First-principles data

With r2SCAN on HSE06 geometries, we obtain for Cr on C's site in C in Fd-3m (charge -1, spin 1/2, about D2d symmetry, nucleus: C with 4 C at 1.52 to 1.54 Å, 5.05 Å from the atom with the most spin, mean of 4 alike) a net spin on the atom (in its Voronoi cell) of 0.001 electrons.
Calculations on a defect pair of C substituting for O and La substituting for Al in α-aluminum(III) oxide in R-3c, #167 (charge -1, spin 1/2, about C1 symmetry, nucleus: La with 7 O at 2.15 to 3.03 Å and 1 C at 2.32 Å, part of the defect, 2.32 Å from the atom with the most spin) with r2SCAN on HSE06 geometries yield a net spin on the atom (in its Voronoi cell) of 0.099 electrons.
With r2SCAN on HSE06 geometries, we obtain for W on Hf's site in HfZrO4 in Pc (polar orthorhombic phase, Hf and Zr in alternate (001) planes, charge -1, spin 3/2, about C1 symmetry, nucleus: O with 1 Zr at 2.11 Å, 1 Hf at 2.12 Å and 1 W at 2.13 Å, 2.13 Å from the atom with the most spin) a net spin on the atom (in its Voronoi cell) of 0.088 electrons.
Calculations on a defect pair of Ga at a substitutional site and a Cr interstitial defect in elemental silicon (charge 0, spin 5/2, about C3v symmetry, nucleus: Si with 4 Si at 2.36 Å, 4.53 Å from the atom with the most spin, mean of 3 alike) with r2SCAN on HSE06 geometries yield a net spin on the atom (in its Voronoi cell) of 0.009 electrons.
Calculations on Co on Ti's site in tetragonal SrTiO3 in I4/mcm (charge -2, spin 3/2, about Ci symmetry, nucleus: Co with 6 O at 2.05 Å, part of the defect and with the most spin) with HSE06 (remark: some of the distortion may be the host's own) yield a net spin on the atom (in its Voronoi cell) of 2.724 electrons, a net s spin on the atom (in its PAW sphere) of 0.006 electrons, a net p spin on the atom (in its PAW sphere) of 0.010 electrons and a net d spin on the atom (in its PAW sphere) of 2.701 electrons.
Calculations on interstitial Fe in zinc-blende GaAs in F-43m (charge +1, spin 3/2, about C3v symmetry, nucleus: Ga with 4 As at 2.45 to 2.47 Å, 4.74 Å from the atom with the most spin, mean of 3 alike) with HSE06 yield a net spin on the atom (in its Voronoi cell) of 0.004 electrons, a net s spin on the atom (in its PAW sphere) of 0.001 electrons and a net p spin on the atom (in its PAW sphere) of 0.002 electrons.
Calculations on a defect pair of Hf substituting for Si and antisite Si on the N sublattice in β-trisilicon tetranitride (charge -2, spin 1/2, on the N site with 3 Si at a mean 1.74 Å, about C1 symmetry, nucleus: Si with 3 N at 1.78 to 1.83 Å and 1 Si at 2.39 Å, 2.39 Å from the atom with the most spin) with DD-PBE0 on HSE06 geometries yield a net spin on the atom (in its Voronoi cell) of 0.173 electrons.
Calculations on N on O's site next to Zr on Hf's site in monoclinic HfO2 in P21/c (charge +2, spin 1/2, on the O site with 3 Hf at a mean 2.08 Å, about C1 symmetry, nucleus: Hf with 7 O at 2.03 to 2.26 Å, 3.1 Å from the atom with the most spin) with DD-PBE0 on HSE06 geometries yield a net spin on the atom (in its Voronoi cell) of 0.010 electrons.
With HSE06, we obtain for a defect pair of Ge substituting for La and N substituting for O in A-type lanthanum sesquioxide (charge +1, spin 1/2, on the O site with 4 La at a mean 2.39 Å, about C1 symmetry, nucleus: La with 6 O at 2.33 to 2.64 Å and 1 N at 3.26 Å, 3.26 Å from the atom with the most spin) (remark: this charge is never the stable one) a net spin on the atom (in its Voronoi cell) of 0.000 electrons and a net d spin on the atom (in its PAW sphere) of -0.001 electrons.
Calculations on a defect pair of B substituting for Si and Ga substituting for Si in 4H-carborundum (4H polytype, charge -1, spin 1/2, on the hexagonal site of Si and the hexagonal site of Si, about C1 symmetry, nucleus: C with 4 Si at 1.88 to 1.89 Å, 2.96 Å from the atom with the most spin) with r2SCAN on HSE06 geometries yield a net spin on the atom (in its Voronoi cell) of 0.059 electrons.
With r2SCAN on HSE06 geometries, we obtain for a defect pair of C substituting for N and C substituting for N in aluminium nitride (charge +3, spin 1/2, about Cs symmetry, nucleus: C with 1 C at 1.34 Å and 2 Al at 2.05 to 2.24 Å, part of the defect and with the most spin) a net spin on the atom (in its Voronoi cell) of 0.331 electrons.
With PBEsol on HSE06 geometries, we obtain for Co at a substitutional site in germanium (at the measured lattice, charge 0, spin 1/2, about C3v symmetry, nucleus: Ge with 4 Ge at 2.45 Å, 6.18 Å from the atom with the most spin, mean of 3 alike) (remark: another electronic state than HSE06's; may be spin-contaminated) a net spin on the atom (in its Voronoi cell) of 0.011 electrons.
Calculations on a defect pair of an In monovacancy and a H interstitial defect in indium monophosphide (charge -1, spin 1/2, about Cs symmetry, nucleus: In with 4 P at 2.53 to 2.59 Å, 6.41 Å from the atom with the most spin, mean of 2 alike) with PBEsol on HSE06 geometries yield a net spin on the atom (in its Voronoi cell) of 0.009 electrons.
With r2SCAN on HSE06 geometries, we obtain for a defect pair of Ca substituting for Zr and F substituting for O in monoclinic zirconium(IV) oxide (charge 0, spin 1/2, on the O site with 3 Zr at a mean 2.09 Å, about C1 symmetry, nucleus: Ca with 1 F at 2.23 Å and 6 O at 2.26 to 2.40 Å, part of the defect, 2.36 Å from the atom with the most spin) (remark: this charge is never the stable one) a net spin on the atom (in its Voronoi cell) of 0.014 electrons.
With r2SCAN on HSE06 geometries, we obtain for a vacancy of O next to a vacancy of O in ZrSiO4 in I41/amd (charge -3, spin 1/2, about C1 symmetry, nucleus: Zr with 6 O at 2.13 to 2.72 Å and 1 Zr at 3.09 Å, 3.09 Å from the atom with the most spin) a net spin on the atom (in its Voronoi cell) of 0.212 electrons.
Calculations on Ni substituting for Si in disilicon dinitride oxide in Cmc21, #36 (charge +1, spin 5/2, about C1 symmetry, nucleus: Si with 1 O at 1.61 Å and 3 N at 1.71 to 1.76 Å, 3.12 Å from the atom with the most spin) with PBEsol on HSE06 geometries yield a net spin on the atom (in its Voronoi cell) of 0.012 electrons.
Calculations on C substituting for O in tetragonal rutile tin(IV) oxide (charge +3, spin 1/2, about C1 symmetry, nucleus: Sn with 5 O at 2.00 to 2.04 Å, 2.81 Å from the atom with the most spin) with PBEsol on HSE06 geometries (remark: this charge is never the stable one; a lower, rearranged state exists) yield a net spin on the atom (in its Voronoi cell) of 0.055 electrons.
With PBEsol on HSE06 geometries, we obtain for a defect pair of Ca substituting for Y and an O monovacancy in cubic yttrium sesquioxide in Ia-3, #206 (charge 0, spin 1/2, on the Y site with 6 O at a mean 2.28 Å, about C1 symmetry, nucleus: Y with 5 O at 2.20 to 2.31 Å, 4.24 Å from the atom with the most spin) a net spin on the atom (in its Voronoi cell) of 0.222 electrons.
Calculations on Hg substituting for Si in zinc blende Si0.5Ge0.5 (an ordered alloy, charge 0, spin 1, about C3v symmetry, nucleus: Hg with 4 Ge at 2.49 to 2.59 Å, part of the defect, 2.59 Å from the atom with the most spin) with HSE06 (remark: the ground state is unsure) yield a net spin on the atom (in its Voronoi cell) of 0.236 electrons, a net s spin on the atom (in its PAW sphere) of -0.009 electrons, a net p spin on the atom (in its PAW sphere) of 0.123 electrons and a net d spin on the atom (in its PAW sphere) of 0.029 electrons.
Calculations on Ag substituting for Mg in magnesium monoxide (charge +1, spin 1, about Oh symmetry, nucleus: Mg with 6 O at 2.08 to 2.13 Å, 3.01 Å from the atom with the most spin, mean of 12 alike) with DD-PBE0 on HSE06 geometries yield a net spin on the atom (in its Voronoi cell) of -0.004 electrons.
With PBEsol on HSE06 geometries, we obtain for Zr substituting for Ga in gallium monophosphide (charge -1, spin 1, about Td symmetry, nucleus: P with 4 Ga at 2.35 to 2.36 Å, 5.98 Å from the atom with the most spin, mean of 12 alike) (remark: a mean over unlike nuclei or directions) a net spin on the atom (in its Voronoi cell) of 0.009 electrons.
Calculations on Rh on Ga's site in beta-Ga2O3 in C2/m (charge +1, spin 1/2, on the Ga site with 6 O at a mean 2.00 Å, about Cs symmetry, nucleus: Rh with 6 O at 1.93 to 2.03 Å, part of the defect and with the most spin) with DD-PBE0 on HSE06 geometries yield a net spin on the atom (in its Voronoi cell) of 0.712 electrons.
With r2SCAN on HSE06 geometries, we obtain for a defect pair of P substituting for Si and Y substituting for Hf in hafnon (hafnium(IV) silicate) (charge -1, spin 1/2, about C1 symmetry, nucleus: P with 4 O at 1.58 to 1.68 Å, part of the defect and with the most spin) (remark: this charge is never the stable one) a net spin on the atom (in its Voronoi cell) of 0.483 electrons.
With PBEsol on HSE06 geometries, we obtain for a defect pair of C substituting for O and a Li interstitial defect in α-quartz silicon(IV) oxide in P3221, #154 (charge 0, spin 1/2, about C1 symmetry, nucleus: Si with 3 O at 1.61 to 1.63 Å and 1 C at 1.83 Å, 1.83 Å from the atom with the most spin) a net spin on the atom (in its Voronoi cell) of 0.018 electrons.